trigonal Si$_6$CN$_7$ (P$\bar{3}$, no. 147), well-separated dopants | PBEsol | minimum C–C separation: 4.709 Å